ordered Hf0.5Zr0.5O2 in Pc, #7, W-La pair (W_Hf–La_Hf), polar orthorhombic phase, Hf and Zr in alternate (001) planes, charge +1, atom: Zr with 7 O at 2.01 to 2.30 Å, 3.5 Å from the defect; r2SCAN ΔSCF (remark: such values missed their lab check, which had only other elements); Zr 3d core-level binding energy shift from the defect-free crystal 0.22 eV; initial-state contribution to the Zr 3d core-level shift relative to the perfect crystal 0.23 eV; screening contribution to the Zr 3d binding-energy shift with respect to the pristine crystal -0.01 eV
a-ZrO2 on a-Al2O3, Zr atom (bonded to 6 O at 2.02 to 2.27 Å; 4.2 Å from the defect's centre; 4.9 Å into the amorphous ZrO2 from the interface) at interstitial H (charge +1; 2.4 Å into the amorphous ZrO2 from the interface) in a stack; r2SCAN ΔSCF on HSE06 geometries (remark: atoms' shifts narrowly missed their lab check; one small model of the interface); ΔEB(Zr 3d) relative to the same atom in the defect-free system 0.13 eV
monoclinic ZrO2, Cl-Ca pair (Cl_O–Ca_Zr), charge -1, on the O site with 3 Zr at 2.05 to 2.16 Å, atom: Zr with 6 O at 2.07 to 2.21 Å and 1 Cl at 2.46 Å, 2.5 Å from the defect; r2SCAN ΔSCF (remark: such values missed their lab check, which had only other elements); Zr 3d core-level binding energy shift from the defect-free crystal -0.22 eV; initial-state contribution to the Zr 3d core-level shift relative to the perfect crystal -0.17 eV; screening contribution to the Zr 3d binding-energy shift with respect to the pristine crystal -0.05 eV
monoclinic ZrO2(010) between TiN(001) electrodes with 5.5 more O per nm², Zr atom (bonded to 6 O at 2.07 to 2.33 Å and 1 N at 2.35 Å; bonded to the added N; 3.0 Å into the monoclinic ZrO2(010) from the electrode's outer plane) at N on O's site (0.7 Å outside the electrode's outer plane) in a stack; PBEsol ΔSCF on r2SCAN geometries (remark: atoms' shifts narrowly missed their lab check; one small model of the interface; includes a wider rearrangement of the stack; atoms move off their sites; without the defect, a final state screened by an electron from the metal, up to 1 eV under the poorly screened one; a final state screened by an electron from the metal, up to 1 eV under the poorly screened one); ΔEB(Zr 3d) relative to the same atom in the defect-free system 0.12 eV; initial-state contribution to the Zr 3d core-level shift relative to the same atom without the defect 0.28 eV; Zr 3d chemical shift due to final-state effects, relative to the same atom in the defect-free system -0.16 eV
orthorhombic Hf0.5Zr0.5O2(100) on amorphous SiO2, Zr atom (bonded to 7 O at 1.99 to 2.71 Å; 6.9 Å from the defect's centre; 1.3 Å into the orthorhombic Hf0.5Zr0.5O2 from the interface) at interstitial H (charge +1; 1.0 Å into the amorphous SiO2 from the interface) in a stack; HSE06 ΔSCF (remark: atoms' shifts narrowly missed their lab check; one small model of the interface; the alloy is an ordered stand-in); ΔEB(Zr 3d) relative to the same atom in the defect-free system 0.14 eV
orthorhombic Hf0.5Zr0.5O2 thin film between (111)-oriented TiN electrodes, Zr atom (bonded to 4 O at 2.20 to 2.29 Å and 1 N at 2.27 Å; bonded to the added N; 2.4 Å into the orthorhombic Hf0.5Zr0.5O2 from the electrode's outer plane that the polarization points towards) at interstitial N (1.4 Å outside the electrode's outer plane that the polarization points towards) in a stack; r2SCAN ΔSCF (remark: atoms' shifts narrowly missed their lab check; one small model of the interface; the stack's own moments are left out; without the defect, a final state screened by an electron from the metal, up to 1 eV under the poorly screened one; a final state screened by an electron from the metal, up to 1 eV under the poorly screened one); ΔEB(Zr 3d) relative to the same atom in the defect-free system 0.37 eV